Computed values

Compound	Space group	Case	Theory	Remark	Result
Ni₂Co₂Ru	R3̄m	(0001) biaxial strain, ε = +0.8%	MACE-MPA-0 (machine-learned potential)	-	total energy per atom referenced to zero strain 2.293 meV per atom; average of the two in-plane principal stresses (tension taken as positive) 3.812 GPa
chalcopyrite copper indium telluride	-	-2% [100] uniaxial strain	SCAN+rVV10	-	total energy per atom referenced to zero strain 1.520 meV per atom; uniaxial stress (+ tensile, − compressive) -0.691 GPa
Mg₂Ag₂Sr₃P₄	P3̄m1	(101̄0) biaxial strain, ε = +1%	r2SCAN	-	total energy per atom referenced to zero strain 1.742 meV per atom; average of the two in-plane principal stresses (tension taken as positive) 1.176 GPa
Ruddlesden-Popper MnSr₂O₄	-	(100) biaxial strain, ε = +2.4%	SevenNet-l3i5 (machine-learned potential)	not the ground state	total energy per atom referenced to zero strain 8.828 meV per atom; average of the two in-plane principal stresses (tension taken as positive) 4.245 GPa
InGaAlN3	P3m1	+2% uniaxial strain along [0001], other dimensions held	r2SCAN	-	total energy per atom referenced to zero strain 5.539 meV per atom; uniaxial stress (+ tensile, − compressive) 7.358 GPa
pyrochlore lutetium titanate	Fd3̄m	+1% [001] uniaxial strain	r2SCAN	-	total energy per atom referenced to zero strain 1.119 meV per atom; uniaxial stress (+ tensile, − compressive) 3.161 GPa
Ag2CdSnSe4	I-42m	+4.5% biaxial strain in the (110) plane	optB88-vdW	-	total energy per atom referenced to zero strain 23.11 meV per atom; average of the two in-plane principal stresses (tension taken as positive) 2.809 GPa
3R-tungsten diselenide	-	(0001) biaxial strain, ε = +1%	optB88-vdW	-	total energy per atom referenced to zero strain 2.632 meV per atom; average of the two in-plane principal stresses (tension taken as positive) 1.936 GPa
Sc₂SbAsO₆	R3m	(101̄0) biaxial strain, ε = -1.6%	r2SCAN-L	-	total energy per atom referenced to zero strain 3.887 meV per atom; average of the two in-plane principal stresses (tension taken as positive) -2.145 GPa
CaClI	C2/m	-1.5% uniaxial strain along [001]	r2SCAN+D3(BJ)	-	total energy per atom referenced to zero strain 0.783 meV per atom; uniaxial stress (+ tensile, − compressive) -0.488 GPa
BeNa₂GeSe₃S	P1	(001) biaxial strain, ε = +1.5%	PET-OMat-S (machine-learned potential)	-	total energy per atom referenced to zero strain 2.300 meV per atom; average of the two in-plane principal stresses (tension taken as positive) 1.018 GPa
delta-titanium nitride	-	(111) biaxial strain, ε = -1.2%	MEAM (force field)	-	total energy per atom referenced to zero strain 4.765 meV per atom; average of the two in-plane principal stresses (tension taken as positive) -6.895 GPa
fergusonite LuNbO4	C2/c	+2% biaxial strain in the (001) plane, other dimensions held	r2SCAN	-	total energy per atom referenced to zero strain 9.222 meV per atom; average of the two in-plane principal stresses (tension taken as positive) 5.876 GPa
TlTeS	P1	+2.25% biaxial strain in the (001) plane	WC	-	total energy per atom referenced to zero strain 1.876 meV per atom; average of the two in-plane principal stresses (tension taken as positive) 0.490 GPa
RhNbGe	F4̄3m	uniaxial [110] strain of +1.5%, laterally clamped	MS0	-	total energy per atom referenced to zero strain 3.620 meV per atom; uniaxial stress (+ tensile, − compressive) 4.643 GPa
germanium selenide	R3̄m	under +3.6% shear between [11̄00] and [112̄0]	LDA	-	total energy per atom referenced to zero strain 4.069 meV per atom; shear component of the stress tensor 1.586 GPa
ThSe₂Cl₂	C2/m	ε_biax = +3% in the (001) plane, all other strains zero	r2SCAN+D3(BJ)	-	total energy per atom referenced to zero strain 11.60 meV per atom; average of the two in-plane principal stresses (tension taken as positive) 1.978 GPa
Ni₄Pt	I4/m	-3% [110] uniaxial strain	MEAM (force field)	-	total energy per atom referenced to zero strain 6.694 meV per atom; uniaxial stress (+ tensile, − compressive) -5.933 GPa
alpha-cristobalite silica	-	(110) biaxial strain, ε = +1%	BEEF-vdW	-	total energy per atom referenced to zero strain 0.103 meV per atom; average of the two in-plane principal stresses (tension taken as positive) 0.502 GPa
strontium carbonate	R3m	-0.75% [0001] uniaxial strain	SevenNet-0 (machine-learned potential)	-	total energy per atom referenced to zero strain 0.105 meV per atom; uniaxial stress (+ tensile, − compressive) -0.343 GPa
AlGa₃InN₅	R3m	ε_biax = +1.6% in the (0001) plane, all other strains zero	PET-OMat-S (machine-learned potential)	-	total energy per atom referenced to zero strain 7.369 meV per atom; average of the two in-plane principal stresses (tension taken as positive) 5.766 GPa
InAuNiSn	P3m1	+1.5% biaxial strain in the (11-20) plane, other dimensions held	HSEsol+SOC	doubtful	total energy per atom referenced to zero strain 6.585 meV per atom
AlCuSTe	Cc	ε_biax = +3% in the (001) plane, all other strains zero	PET-OMAD-S+D3(BJ) (machine-learned potential)	-	total energy per atom referenced to zero strain 17.43 meV per atom; average of the two in-plane principal stresses (tension taken as positive) 4.086 GPa
Rb₄ClBr₃	Pm3̄m	-1.2% [110] uniaxial strain	BEEF-vdW	-	total energy per atom referenced to zero strain 0.307 meV per atom; uniaxial stress (+ tensile, − compressive) -0.160 GPa
In2NP	P3m1	-1.5% biaxial strain in the (0001) plane	LAK	-	total energy per atom referenced to zero strain 5.641 meV per atom; average of the two in-plane principal stresses (tension taken as positive) -2.694 GPa
CdZnMg₂Te₄	Pm	ε_biax = +2.4% in the (001) plane, all other strains zero	OFR2	-	total energy per atom referenced to zero strain 9.503 meV per atom; average of the two in-plane principal stresses (tension taken as positive) 2.095 GPa
NbLaBa₂O₆	I4/m	+0.8% [100] uniaxial strain	PET-OMAD-S (machine-learned potential)	-	total energy per atom referenced to zero strain 0.249 meV per atom; uniaxial stress (+ tensile, − compressive) 0.640 GPa
Zn₃Cd₂Te₅	I4̄m2	under +1.2% shear between [100] and [001]	AM05	-	total energy per atom referenced to zero strain 0.390 meV per atom; shear component of the stress tensor 0.307 GPa
ZnIr₂V	P4/mmm	(001) biaxial strain, ε = +2%	OFR2	doubtful	total energy per atom referenced to zero strain 9.507 meV per atom
In₂Ca₂S₅	P3̄m1	(0001) biaxial strain, ε = +0.8%	r2SCAN+D3(BJ)	-	total energy per atom referenced to zero strain 0.973 meV per atom; average of the two in-plane principal stresses (tension taken as positive) 0.777 GPa
SnPtS2Se2	C2/m	+1.6% uniaxial strain along [001]	r2SCAN+D3(BJ)	-	total energy per atom referenced to zero strain 2.227 meV per atom; uniaxial stress (+ tensile, − compressive) 1.966 GPa
β′-molybdenum trioxide	-	(001) biaxial strain, ε = -1%	r2SCAN	-	total energy per atom referenced to zero strain 0.708 meV per atom; average of the two in-plane principal stresses (tension taken as positive) -0.985 GPa